First-principles data

Within r2SCAN, Be2ZnSe3 (Cc, No. 9) is found to have an electronic permittivity of 5.86, an ionic permittivity of 2.43, a refractive index of 2.42, a birefringence of 0.019, a reflectance below the gap of 0.173 and an electronic polarisability of 16.7 Å³ per formula unit.